DFT results

* V<sub>4</sub>Mn<sub>3</sub>Cu [No. 229]: r²SCAN largest atomic moment 2.80 μB, magnetisation 0.12 T, size of the spin polarisation at Fermi level 3 %
* ilmenite nickel titanate: GGA-PBE density 5.02 g/cm³, energy above competing phases 92 meV/atom, cohesive energy 5.96 eV/atom [experiment: density = 5.08 g/cm³]
* Nb2Si [I4/mcm], (101) surface: r²SCAN work function 3.84 eV
* Pd<sub>3</sub>Pt<sub>3</sub>Sn<sub>2</sub>Si [No. 189]: r²SCAN formation energy -0.60 eV per atom
* Tl<sub>2</sub>SbF<sub>5</sub> [No. 63]: GGA-PBE net magnetic moment 0.00 μB per atom
* Cs<sub>6</sub>HgP<sub>2</sub>Te [No. 166]: GGA-PBE net magnetic moment 0.00 μB per atom
* Li<sub>5</sub>PdSb<sub>2</sub> [No. 224]: r²SCAN volume 16.7 Å³ per atom
* orthorhombic Hf2SrBaO6 [Imm2, #44]: HSE calculated band gap 5.52 eV
* LuPb<sub>3</sub> [No. 221]: r²SCAN volume 28.1 Å³ per atom
* Rb<sub>2</sub>(N<sub>3</sub>)I [No. 127]: r2SCAN+rVV10 density 3.68 g/cm³, energy above competing phases -12 meV/atom, cohesive energy 3.66 eV/atom
* Heusler Ru<sub>2</sub>TiAl [No. 225]: the RPA on formation and cohesion (on PBEsol's orbitals) (remark: from hcp Ti) formation energy by the RPA -0.74 eV per atom
* γ-InSe [R3m]: r2SCAN+rVV10 density 5.47 g/cm³, energy above competing phases -42 meV/atom, cohesive energy 3.33 eV/atom [experiment: density = 5.53 g/cm³ (rhombohedral)]
* ThV<sub>2</sub>O<sub>6</sub> [No. 65]: r2SCAN+U formation energy -3.01 eV per atom
* double perovskite Sr<sub>2</sub>NiOsO<sub>6</sub> [No. 87]: r2SCAN+U largest atomic moment 1.74 μB, magnetisation 0.38 T, size of the spin polarisation at Fermi level 100 %, lead of parallel spins over the best other order 21 meV per magnetic atom
* GdLuMn<sub>2</sub>I [No. 186]: r2SCAN+rVV10 net magnetic moment 0.00 μB per atom
* CsFeCr<sub>2</sub>O<sub>8</sub> [No. 12]: r2SCAN+U largest atomic moment 3.99 μB, magnetisation 0.00 T, lead of parallel spins over the best other order -6 meV per magnetic atom
* Lu<sub>3</sub>Tl<sub>5</sub> [No. 63]: r²SCAN net magnetic moment 0.00 μB per atom
* Cs<sub>2</sub>HgGeF<sub>6</sub> [No. 225]: HSE calculated least direct gap 5.22 eV
* Li<sub>3</sub>CoS<sub>4</sub> [No. 215]: HSE calculated band gap 1.97 eV
* CaSiF6 [Fm-3m]: r2SCAN0 formation energy -3.88 eV per atom [experiment: CaSiF6 (tetragonal): formation enthalpy = -2824 kJ/mol, or -3.659 eV/atom (298.15 K)]
* Sr3Bi2Fe2O9 [C2/m]: r2SCAN+U density 6.49 g/cm³, energy above competing phases 53 meV/atom, states at Fermi level 0.10 per eV per atom
* In<sub>2</sub>BiPo<sub>2</sub> [No. 164]: r2SCAN+rVV10 density 7.45 g/cm³, energy above competing phases 20 meV/atom, cohesive energy 2.76 eV/atom, states at Fermi level 0.01 per eV per atom
* KCoPt<sub>3</sub>O<sub>8</sub> [No. 166]: r²SCAN volume 15.5 Å³ per atom
* monoclinic K2NiVCl6 [#14]: r²SCAN formation energy -1.71 eV per atom